Calculated properties

methylated amorphous SiO2 as a model for SiOCH, with 2.8 Si–CH3 nm⁻² and 1.4 OH nm⁻², TiBr4 adsorbed on a full inhibitor layer of (dimethylamino)trimethylsilane (bound by SiMe3(NMe2) + H* → SiC3H9* + C2H7N; 0.7 per nm²), 1.45 nm² cell; r2SCAN+rVV10 (remark: one patch of a glass that a learned potential made; the slab may have a lower form); minimum Br(molecule)–Si(surface) distance 3.84 Å; z(Ti, precursor) − z(top heavy atom, undisturbed layer) -0.5 Å; net Bader charge of the adsorbed molecule 0.03 e